Simulation summary

With r2SCAN+rVV10, we obtain for C2/m AlNbO4(20-1) on P3221 SiO2(10-10) a shortest distance across the interface of 1.63 Å.
With r2SCAN+rVV10, we obtain for Hf2Te(001) [C2/m] deposited on AuI(001) [P42/ncm] a shortest distance across the interface of 2.80 Å and an interfacial dipole shift of -1.00 eV.
With r2SCAN+rVV10, we obtain for Tl(10-11) [P63/mmc] deposited on LaVO4(010) [P21/c] a shortest distance across the interface of 2.79 Å and an interfacial dipole shift of -0.17 eV.
With r2SCAN+rVV10, we obtain for Bi3Se4(0001) [R-3m] deposited on Bi2Se3O10(110) [C2/c] a shortest distance across the interface of 2.96 Å and an interfacial dipole shift of -0.08 eV.